First-principles data

[transition-state theory on optB88-vdW//r²SCAN+rVV10 (no better than guessing on published processes)] chlorine-terminated silicon (100) (2×1, one chlorine per dimer atom) compared to amorphous SiO2 with 4.1 OH groups per square nanometer, initial uptake of GeH4 with no inhibitor, precursor pressure at the surface 10 Pa (remark: r2SCAN+rVV10 missed its lab check on sticking probabilities; first steps on ideal surfaces, not a film's selectivity; one patch of a glass that a learned potential made; the limits are for a further step that takes 1 s or no time; the reference surface relaxed to a lower form; the slab has a lower form; this approach missed its lab check on selectivity; uptake on Cl-terminated Si is rough): lower bound of the common logarithm of the Cl-terminated Si to SiO2 uptake-rate ratio at T = 400 °C = -6.6, lower bound of the common logarithm of the Cl-terminated Si to SiO2 uptake-rate ratio at T = 500 °C = -7.3, lower bound of the common logarithm of the Cl-terminated Si to SiO2 uptake-rate ratio at T = 600 °C = -8.0, log10 uptake rate ratio (Cl-terminated Si/SiO2, 400 °C, upper bound) = -0.7, log10 uptake rate ratio (Cl-terminated Si/SiO2, 500 °C, upper bound) = -0.5, log10 uptake rate ratio (Cl-terminated Si/SiO2, 600 °C, upper bound) = -0.4